FrP15 (space group P-1) by r2SCAN+rVV10 -> smallest phosphorus–phosphorus separation d_min 2.14 Å, shortest Fr–P bond length 3.67 Å